Computed values

Q: What does PBEsol ΔSCF on r2SCAN+rVV10 geometries give for a surface In atom (bonded to 5 O, and to O of the adsorbate; 1.3 Å below the adsorbate-free surface's top heavy atom; one of 2 alike) beside the adsorbed product of the step MoO2Cl2 → MoO2Cl* + Cl* on clean In₂O₃(111) (bixbyite, space group Ia-3) (surface coverage 0.56 nm⁻²) (remark: its lab check passed, but had no case like this; its calibration, in a metal, may not carry over; the product may have lower forms)?
A: The core-level In 3d5/2 binding energy (from the vacuum level of the adsorbate-free surface, calibrated to one measured line) is 449.38 eV.